{"formula": "Ag on 3-plane ZnS on Si(110)", "xc": "PBE", "electron barrier height [eV]": 1.00, "log10 of the midgap density of states [per eV and cm²]": 12.97, "W_sep [J m-2]": 0.855}
{"formula": "NiSi2 on Si, type A, 1/3 P in plane 2, doped to 3 × 10²⁰ cm⁻³", "xc": "LDA", "electron barrier height [eV]": -0.110, "W_sep [J m-2]": 2.52, "energy depth of EF within the slab's own electronic bands [eV]": 0.11, "common logarithm of the p-contact specific contact resistance [Ω cm²]": -8.38}
{"formula": "Rh/Si(3 ML)/GaP(110)", "xc": "r2SCAN", "electron barrier height [eV]": 1.50}
{"formula": "Al–Ge(110) junction with interfacial antimony", "xc": "PBE", "electron barrier height [eV]": 0.518, "log10 of the midgap density of states [per eV and cm²]": 14.40, "W_sep [J m-2]": 0.653}
{"formula": "PtSi2 on Si, type A, doped to 2.5 × 10²⁰ cm⁻³", "xc": "PBEsol interface lineup with HSE06 bulk band edges including spin-orbit coupling", "electron barrier height [eV]": 0.744}
{"formula": "Al on H on 2-plane AlP on GaP(110)", "xc": "LDA", "electron barrier height [eV]": 1.60, "log10 of the midgap density of states [per eV and cm²]": 13.25, "W_sep [J m-2]": 0.926}
{"formula": "Al contact on Si(110) with 3 monolayers of AlP in between", "xc": "PBE", "electron barrier height [eV]": 1.05, "log10 of the midgap density of states [per eV and cm²]": 13.17, "W_sep [J m-2]": 1.80}
{"formula": "Ti/Si(3 ML)/GaP(110)", "xc": "r2SCAN", "electron barrier height [eV]": 1.36}